| formula | space group | theory | E_coh/V (AFQMC) [eV/Å³] |
|---|---|---|---|
| CaB2C6 | Fmm2 | derived from r2SCAN and from AFQMC on cohesion (with the RPA's size correction) | 0.591 |